Calculated properties

BiCsTe<sub>2</sub> in R-3m, #166, (10-14) facet
functional: r2SCAN+rVV10
E<sub>surf</sub>: 0.3 J/m^2